Computed values

Crystal; Functional; Remark; Segregation energy referenced to the solute's lowest-energy site in bulk W (negative values favor segregation) [eV]
F diffusion along the Σ9 (221)[1-10] STGB in bcc W; PBEsol; "the same calculation in r2SCAN missed its lab check; may depend on the cell's width"; -3.48